1. trigonal Sc2Ge2Se2S3 [No. 156]: HSE (remark: doubtful: it includes the strain energy of another functional's geometry) ΔE_mix vs. P-3m1 Sc2Ge2Se5 and P-3m1 Sc2Ge2S5 15.15 meV/atom
2. trigonal Sc2Ge2Se3S2 [No. 164]: LDA (VWN) (remark: doubtful: it includes the strain energy of another functional's geometry) ΔE_mix vs. P-3m1 Sc2Ge2Se5 and P-3m1 Sc2Ge2S5 13.87 meV/atom